{"formula": "SrCo3P2", "sg": "C2/m", "xc": "r²SCAN", "states at the Fermi level [per eV per atom]": 0.36}